Simulation summary

r2SCAN molecular dynamics gives the recoil ejection of Zn from the surface of bare wurtzite ZnO(10-10) (kick 25° from the outward normal at a random open azimuth to the Zn atom, which has 3 Zn-O bonds to the surface and lies 0.34 Å below the highest atom, 1.34 nm² cell at 0 K) (remark: not checked against measurements; from the kinematics of one elastic head-on hit from behind, so not a sputtering threshold) a minimum He projectile energy E_min for the threshold recoil of 43.3 eV, a minimum Ne projectile energy E_min for the threshold recoil of 13.1 eV, a minimum Ar projectile energy E_min for the threshold recoil of 10.0 eV, a minimum Kr projectile energy E_min for the threshold recoil of 9.56 eV, a minimum Xe projectile energy E_min for the threshold recoil of 10.6 eV and an electron energy Ee required to produce the threshold recoil in a head-on elastic collision of 229 keV. rev-vdW-DF2 gives SiH3 adsorbed on Si-terminated PtSi(011) (axes b < a < c) precovered with 4.4 PF3 per nm² (1.58 nm² cell) (remark: this method missed its lab check on clean surfaces; the layer rearranges into a lower form than its reference; an adsorbed state may be short-lived; the search may have missed a lower arrangement of the layer) a formation energy relative to SiH4(g) and H2(g) of -0.82 eV and a coverage-induced change in adsorption energy from the clean surface (positive if weaker) of 0.08 eV. RPBE//r2SCAN+rVV10 predicts that the reaction OH(surface) + 1/2 Cl2(g) → Cl(surface) + 1/2 O2(g) + 1/2 H2(g) on α-quartz SiO2(10-10) with 7.6 vicinal silanols per nm², after replacing 7.6 OH per nm² by Cl (periodic surface cell, 1.31 nm² in area) (remark: not checked against measurements) has a mean reaction energy between zero coverage and this coverage of 1.94 eV. r2SCAN ΔSCF on r2SCAN+rVV10 geometries gives a C atom (bonded to H, O and 2 C; C-O 1.41 Å, C-C 1.52 Å) of intact adsorbed Ti(OiPr)4 on hydroxylated (0001) surface of α-Al2O3 with a bridging OH density of 15.3 nm⁻² (θ = 0.73 nm⁻²) (remark: not checked against measurements) a core-level C 1s binding-energy shift (relative to C bonded to H, O and 2 C in gaseous Ti(OiPr)4) of -0.17 eV. optB88-vdW//rev-vdW-DF2 gives Rh(CH2CHCH2)(CO) on the Si-terminated RhSi(011) surface (MnP type, axes b < a < c) with a precoverage of 6.3 Cl per nm² (slab area 1.58 × 10⁻¹⁴ cm² per cell) (remark: the same calculation in rev-vdW-DF2 missed its lab check on clean surfaces; it binds differently on the clean surface) a coverage-induced change in adsorption energy from the clean surface (positive if weaker) of 0.44 eV. r2SCAN meta-GGA predicts that AlN:Ca,Sn (16.7 and 16.7 cat%, respectively), layered hexagonal structure with the layers fixed flat (σ = 0, single SQS configuration, Al32Ca8Sn8N48) (remark: not checked against measurements) has a lattice constant a of 3.471 Å and a unit-cell edge c of 4.433 Å. r2SCAN on HSE06 geometries predicts that a complex of hafnium replacing indium and an indium vacancy in bixbyite In2O3 in Ia-3, no. 206 (charge -1, spin 1/2, on the In site with 6 O at a mean 2.18 Å and the In site with 6 O at a mean 2.19 Å, about C1 symmetry, nucleus: O with 4 In at 2.16 to 2.22 Å, 2.66 Å from the atom with the most spin) (remark: this charge is never the stable one) has a net spin within the atom's Voronoi cell of 0.074 electrons. HSE06 on r2SCAN geometries gives an O atom (bonded to 4 In at 2.10 to 2.29 Å) in amorphous 3:1:1 indium-gallium-zinc oxide (non-defective cell, melt-quench realization 6) (remark: such values missed their lab check; a learned potential made the glass) an electric quadrupole coupling constant C_Q of the O-17 nucleus of 2.32 MHz. r2SCAN+rVV10 predicts that an F atom (in F5W; bonded to W) of the adsorbed product of the step WF6 → WF5* + F* on bare Co(0001) surface (θ = 1.19 nm⁻²) (remark: the product may have lower forms) has a length of the F–W bond of 1.85 Å and a height along the surface normal, measured from the adsorbate-free slab's topmost heavy atom of 3.4 Å. HSE06 hybrid DFT gives La on Zr's site next to Y on Zr's site in ZrSiO4 in I41/amd (in its lowest form at each charge) (remark: not checked against measurements) an Ω_rel for q = -1 with EF at the valence-band maximum of 26.0 Å3 and a relaxation volume ΔV_rel of the -1 charge state, Fermi energy at the conduction band edge of 21.6 Å3. r2SCAN with HSE06 band edges + a polaron self-interaction correction predicts that nitrogen replacing selenium in ordered Mg0.25Zn0.75Se in P-43m, no. 215 (ordered alloy) (remark: such peaks were too low in GaN; this method missed its lab check on levels) has an Eem (radiative e⁻ capture, initial charge 0) of 1.61 eV. HSE06 ΔSCF on r2SCAN+rVV10 geometries gives an O atom (in C12H10Co2O6; bonded to C, and to Zr of the surface) of reacted dicobalt hexacarbonyl tert-butylacetylene (rearranged) on hydroxylated m-ZrO2(-111) at a bridging OH coverage of 4.5 nm⁻² (θ = 0.75 nm⁻²) (remark: not checked against measurements; other products may be lower) a core-level O 1s binding-energy shift (relative to O bonded to C in gaseous CCTBA) of -3.38 eV. TASK predicts that H interstitial near Si3N4 on both polar faces of GaN (defect bound to 1 N at q = +1 and to 1 Si at q = -1, located in amorphous Si3N4 4.7 Å from interface 2 with N-polar (000-1) GaN) (remark: one site in one model; the same calculation in HSE06 missed its lab check) has an energy of the +1/-1 transition level relative to the valence-band edge of GaN of 2.73 eV. r2SCAN+rVV10 gives a neutral S atom on Si's site in clean Si(001)-(2×1) with a top layer of As (slab model with a 2.36 nm² lateral cell) (remark: the dopant has lost some of that site's bonds) a ⟨d(S–host)⟩, layer 4, between dimer rows of 2.24 Å. ωB97M-V/C-PCM//B3LYP-D4 predicts that Mo–O bond cleavage in MoO2(OH)-OMoO2OH (MoO3 cluster model) by HF2⁻ and NH4⁺ in aqueous solution (with 3 extra waters treated explicitly, 1 mol L⁻¹ preassembled etchant, metal first coordinates the incoming group) (remark: this method missed its lab check; a lower path may exist; the metal has fewer neighbors than in many solids, so may react far more easily than its film; the metal may hold too few waters; ωB97M-V's barriers on metals are below measured ones; forms with a further bridge, which can be much lower, were left out) has a free energy of activation ΔG_act (25 °C, max. rise from reactants or any prior minimum) of 63.0 kJ/mol and a log10 of the Eyring rate constant per bond (s⁻¹) at 25 °C and 1 M preassociated etchant of 1.8. r2SCAN+rVV10 predicts that the ligand transfer F* + AlCl(CH3)2 → CH3* + AlFCl(CH3), which hands CH3 to a top Ga atom (originally bonded to 3 N and 3 F) on GaN(0001), with three F for every four top Ga atoms (1.40 nm² cell) (remark: the polar slab has an unscreened field) has a r(C-Ga) at the TS, bond formed of 1.99 Å, a r(Al-F) at the TS, bond formed of 2.80 Å, an Al-C separation at the saddle point (bond broken in the reaction) of 2.61 Å and an ω_imag at the TS, lower bound on its absolute value of 128 1/cm. optB88-vdW//rev-vdW-DF2 gives I* on Ir(111) with 7.8 pre-adsorbed Cl* per nm² (slab area 1.03 × 10⁻¹⁴ cm² per cell) (remark: the same calculation in rev-vdW-DF2 missed its lab check on clean surfaces; the layer rearranges into a higher form than its reference, and a lower one may exist; the search may have missed a lower arrangement of the layer) an adsorption energy E_ads (negative = bound) of -2.10 eV and a coverage-induced change in adsorption energy from the clean surface (positive if weaker) of 0.92 eV. HSE06 hybrid DFT predicts that interstitial Si near the interface of Si4O5N2 on Si(001) (0.3 Å into the amorphous Si4O5N2 from interface 1, bonded to 1 N + 3 Si at charge +2, bonded to 1 O + 2 Si at charge -2, Fermi level at the VBM of Si, against Si) (remark: one site in one model; includes a wider rearrangement of the stack; the defect moves or rebonds away from this site; not checked against measurements) has a ΔHf (q = -2) of 4.86 eV. optB88-vdW//rev-vdW-DF2 gives EtCp adsorbed on Al-terminated Ni2Al3(10-11) (remark: the same calculation in rev-vdW-DF2 missed its lab check) a formation energy relative to CH4(g) and H2(g) of 5.18 eV. r2SCAN meta-GGA predicts that a complex of copper replacing gallium and an arsenic vacancy in zinc blende GaAs (charge +1, atom: Cu with 3 As at 2.30 Å, part of the defect) has a ground-state Bader charge of Cu of 0.16 e. r2SCAN meta-GGA gives B in an interstitial position at the (211) twin GB of C11b WSi2 (solute coverage of one atom per 0.85 nm²) (remark: not checked against measurements) a segregation energy of the most favorable segregation site, with respect to an interstitial site in bulk WSi2 (negative for binding) of -1.71 eV. PBEsol on rescaled r2SCAN geometries predicts that phosphorus in an interstitial position in TaC (tantalum carbide) in Fm-3m, no. 225 (most stable, P replaces an C atom and kicks it out, 1 C around P, host C displaced off lattice sites, P chemical potential from P2 molecules in the gas phase) (remark: not checked against measurements; the small cell strains the interstitial, raising its energy) has a solution energy E_sol excluding zero-point energy of 5.83 eV and a zero-point-corrected dissolution energy (zero-point term from r²SCAN) of 5.89 eV. HSE06-D3(BJ) on r2SCAN+rVV10 geometries gives a lone F atom on freestanding monolayer h-BN hosting a 21.8° tilt boundary of 5–7 rings with homonuclear B–B bonds (landing site on approach from the lower side, the relaxed defect's two faces being inequivalent (one labelled upper)) a total spin magnetic moment of 1 Bohr magnetons. HSE06 ΔSCF on r2SCAN+rVV10 geometries gives a Ti atom (in Cl3Ti; bonded to 3 Cl, and to 2 O of the surface) of the adsorbed product of the step TiCl3* → TiCl2* + Cl* (earlier: TiCl4 dissociates at its bond to Cl) on pristine monoclinic HfO2(-111) (θ = 0.76 nm⁻²) (remark: its lab check passed, but had no case like this; its calibration, in a metal, may not carry over; the product may have lower forms; less sure, as electrons probably drifted into a level that the hole pulls down; less sure for a transition metal in a compound) a Ti 2p3/2 binding energy (referenced to the vacuum level of the adsorbate-free surface, calibrated to one measured line) of 463.27 eV.